{"formula": "orthorhombic InGaTeS2", "sg": "Cmc21", "xc": "BEEF-vdW", "computed band-gap energy [eV]": 1.03}
{"formula": "RhBr3", "sg": "C2/m", "xc": "hybrid DFT (HSE06)", "computed band-gap energy [eV]": 2.51}
{"formula": "SrMg2Sb2", "sg": "I4/mmm", "case": "on the lattice of SrMg2Bi2", "xc": "hybrid DFT (HSE06)", "average nearest-neighbor distance [Å]": 3.072, "⟨dNN⟩ (Sb site, 4-fold coordination) [Å]": 2.901}
{"formula": "tetragonal Ba4AsTe2I", "sg": "I4/mmm", "case": "lattice parameters set to Ba4SbTe2I values", "xc": "DFT (PBEsol)", "computed band-gap energy [eV]": 0.70}
{"formula": "orthorhombic MoRu3RhAl3", "sg": "Amm2", "xc": "MACE-MPA-0 (machine-learned potential)", "polycrystalline shear modulus in the Voigt-Reuss-Hill approximation [GPa]": 108.5, "polycrystalline Young's modulus (Hill) [GPa]": 282.0, "Poisson's ratio νH in the Hill approximation": 0.300, "isotropic aggregate VP [km s⁻¹]": 6.630, "shear sound speed (polycrystalline) [km s⁻¹]": 3.546, "elastic Debye temperature θD [K]": 488.9}
{"formula": "Na3ScO3", "sg": "Pm-3m", "xc": "DFT (PBEsol)", "remark": "doubtful", "hole effective mass mh* harmonically averaged over directions [m0]": 0.725}
{"formula": "tetragonal WAgGa", "sg": "P4/nmm", "xc": "PET-MAD-S 1.6 (machine-learned potential)", "polycrystalline shear modulus in the Voigt-Reuss-Hill approximation [GPa]": 54.06, "polycrystalline Young's modulus (Hill) [GPa]": 142.8, "single-crystal elastic constant C11 [GPa]": 205.9, "single-crystal elastic constant C12 [GPa]": 122.3, "single-crystal elastic constant C13 [GPa]": 106.6, "single-crystal elastic constant C33 [GPa]": 142.1}
{"formula": "rhombohedral Mg2Hg3S4Se", "sg": "R3m", "xc": "hybrid DFT (HSE06)", "computed band-gap energy [eV]": 0.90}